First-principles data

DFT (PBEsol) gives the (100) surface of Y2RhSn (space group P21/m) (11.6 Å film) a work function of 3.84 eV. r2SCAN meta-GGA gives a (11-20)-oriented surface of Ti2InN (space group R-3m, rhombohedral) (6.1 Å film) a work function of 3.55 eV.